First-principles data

Sulfur substituting for nitrogen in wurtzite aluminium nitride [P6_3mc] (charge +1, no free-carrier scattering, 1e20 defects/cm³, averaged over directions) was studied in r2SCAN + T-matrix and Boltzmann transport (remark: this method missed its lab check on dopants that give free carriers; the defect's scattering is probably a little low), where its κ_L at 200 K equals 326 W/m-K, its κ_L at 400 K equals 143 W/m-K and its κ_L at 600 K equals 95.9 W/m-K.
Within PBEsol (partly with r2SCAN force constants) + T-matrix and Boltzmann transport, Ni on Si's site in 3C-SiC [F-43m] (charge -1, 3 unpaired electrons, no free-carrier scattering, 1e20 defects/cm³) (remark: the same calculation in r2SCAN missed its lab check on dopants that give free carriers; the defect's scattering is probably a little low; leaves out scattering by the defect's spin or reorientation; may not be converged in the phonon mesh; from a small supercell, whose images affect the defect strongly) is found to have a κ_L at 200 K of 359 W/m-K, a κ_L at 400 K of 177 W/m-K and a κ_L at 600 K of 122 W/m-K.
Within HSE06 (partly with r2SCAN force constants) + T-matrix and Boltzmann transport, boron at a substitutional site in diamond (carbon) (charge -1, no free-carrier scattering, 1e20 defects/cm³) (remark: the same calculation in r2SCAN missed its lab check on dopants that give free carriers) is found to have a κ_L at 200 K of 4960 W/m-K, a κ_L at 400 K of 1570 W/m-K and a κ_L at 600 K of 1010 W/m-K.
Interstitial Cu in zinc-blende GeSi [F-43m] (ordered model, charge +1, no free-carrier scattering, 1e20 defects/cm³) was studied in HSE06 (partly with r2SCAN force constants) + T-matrix and Boltzmann transport (remark: the same calculation in r2SCAN missed its lab check on dopants that give free carriers; the real, disordered material conducts heat much less well), where its κ_L at 200 K equals 72.5 W/m-K, its κ_L at 400 K equals 41.9 W/m-K and its κ_L at 600 K equals 31.3 W/m-K.
Within HSE06 (partly with r2SCAN force constants) + T-matrix and Boltzmann transport, Cl on As's site in zinc-blende GaAs [F-43m] (neutral, Cl relaxed off the site, 1e20 defects/cm³) (remark: the same calculation in r2SCAN missed its lab check; rough, as an atom is too loosely held to be harmonic) is found to have a κ_L at 200 K of 16.5 W/m-K, a κ_L at 400 K of 11.3 W/m-K and a κ_L at 600 K of 8.81 W/m-K.
Within PBEsol (partly with r2SCAN force constants) + T-matrix and Boltzmann transport, Ti on In's site in ZnInGaO4 [R3m] (ordered model, charge +1, no free-carrier scattering, 1e20 defects/cm³, averaged over directions) (remark: the same calculation in r2SCAN missed its lab check on dopants that give free carriers; the defect's scattering is probably a little low; the change in the bonds probably reaches beyond the atoms calculated; the real, disordered material conducts heat much less well) is found to have a κ_L at 200 K of 34.2 W/m-K, a κ_L at 400 K of 14.8 W/m-K and a κ_L at 600 K of 9.44 W/m-K.
Oxygen substituting for phosphorus in ZB indium monophosphide (charge -1, no free-carrier scattering, 1e20 defects/cm³) was studied in PBEsol (partly with r2SCAN force constants) + T-matrix and Boltzmann transport (remark: the same calculation in r2SCAN missed its lab check on dopants that give free carriers; the defect's scattering is probably a little low; from a small supercell, whose images affect the defect strongly), where its κ_L at 200 K equals 36.4 W/m-K, its κ_L at 400 K equals 19.6 W/m-K and its κ_L at 600 K equals 13.0 W/m-K.
Beryllium substituting for indium in cubic diindium trioxide (C2-symmetric In site, charge -1, Be relaxed off the site, no free-carrier scattering, 1e20 defects/cm³) was studied in r2SCAN + T-matrix and Boltzmann transport (remark: this method missed its lab check on dopants that give free carriers; the defect's scattering is probably a little low), where its κ_L at 200 K equals 17.8 W/m-K, its κ_L at 400 K equals 8.56 W/m-K and its κ_L at 600 K equals 5.88 W/m-K.
Within PBEsol (partly with r2SCAN force constants) + T-matrix and Boltzmann transport, interstitial H in α-Al2O3 [R-3c] (charge -1, no free-carrier scattering, 1e20 defects/cm³, averaged over directions) (remark: the same calculation in r2SCAN missed its lab check on dopants that give free carriers; the defect's scattering is probably a little low) is found to have a κ_L at 200 K of 56.1 W/m-K, a κ_L at 400 K of 22.8 W/m-K and a κ_L at 600 K of 14.9 W/m-K.
Phosphorus substituting for boron in cubic boron monoarsenide [F-43m] (charge +1, 1 unpaired electron, no free-carrier scattering, 1e20 defects/cm³) was studied in r2SCAN + T-matrix and Boltzmann transport (remark: this method missed its lab check on dopants that give free carriers; leaves out scattering by the defect's spin or reorientation; rough, as its electronic state depends on the k-points), where its κ_L at 200 K equals 141 W/m-K, its κ_L at 400 K equals 105 W/m-K and its κ_L at 600 K equals 87.6 W/m-K.
Chlorine substituting for oxygen in periclase (magnesium monoxide) (charge +1, no free-carrier scattering, 1e20 defects/cm³) was studied in PBEsol (partly with r2SCAN force constants) + T-matrix and Boltzmann transport (remark: the same calculation in r2SCAN missed its lab check on dopants that give free carriers; the defect's scattering is probably a little low), where its κ_L at 200 K equals 65.3 W/m-K, its κ_L at 400 K equals 32.4 W/m-K and its κ_L at 600 K equals 21.2 W/m-K.
Tantalum at a substitutional site in diamond cubic elemental silicon (neutral, 1 unpaired electron, 1e20 defects/cm³) was studied in HSE06 (partly with r2SCAN force constants) + T-matrix and Boltzmann transport (remark: the same calculation in r2SCAN missed its lab check; leaves out scattering by the defect's spin or reorientation; rough, as its electronic state depends on the k-points), where its κ_L at 200 K equals 68.3 W/m-K, its κ_L at 400 K equals 43.9 W/m-K and its κ_L at 600 K equals 33.2 W/m-K.